Simulation summary

At the PET-MAD-S 1.6 (machine-learned potential) level, MgRhZn (Pm) (remark: doubtful; without LO-TO splitting) shows a highest Γ-point phonon frequency of 321 cm⁻¹.
At the PET-OMAD-S (machine-learned potential) level, GaB2NAs2 (P3m1) shows a shear modulus (VRH average) of 95.05 GPa, a modulus of elasticity (Hill average) of 230.3 GPa, a c11 of 279.1 GPa, a c12 of 66.63 GPa, a c13 of 46.50 GPa and a c33 of 321.9 GPa.